LiNaB2C2 (P-3m1), 1 + 1 superlattice by DFT-r2SCAN => formation energy from the elements -0.33 eV per atom
CsKTlGaPb2 (Pm), 2 + 2 superlattice by r2SCAN+D3(BJ) (remark: doubtful: it includes the strain energy of another functional's geometry) => formation energy from the elements -0.20 eV per atom
TiCo2CuAlGa (Pmm2), 1 + 1 superlattice by DFT-r2SCAN => atomic volume 12.4 A^3/atom
Ag2AuPt (R-3m), 1 + 1 superlattice by DFT-r2SCAN => electronic density of states near the Fermi level (within about 0.4 eV) 0.318 states/eV per atom